1. Ba3CoTa2O9 [P-3m1]: r2SCAN+U formation energy -3.15 eV per atom
2. HgCdTeSe [#160]: HSE06+D3 formation energy -0.40 eV per atom